DFT results

r²SCAN predicts that an In atom (with a share of the trapped electrons; neighbours O at 2.07, 2.17, 2.25 and 2.40 Å; nearest metal In at 2.92 Å; 3.01 Å from the defect) at interstitial H (charge -1; as a hydroxyl; nearest metals In at 2.5 Å, In at 2.7 Å, Zn at 2.7 Å, In at 2.7 Å and In at 2.9 Å) in low-density a-InGaZnO4 model with ρ = 5.53 g·cm⁻³ (remark: not checked against measurements; a learned potential made the glass; metals trap two of the electrons, and in HSE06 such forms are almost never as stable as charge +1; includes a lasting rearrangement of the glass; without the cell's charged background, about 0.2 eV higher per unit of positive charge; with the core hole its sign may differ) has an initial-state ΔBE(In 1s) vs. the In mean in the defect-free film of 0.33 eV and an In 1s BE shift (initial state only, same atom, defective minus pristine) of 0.19 eV.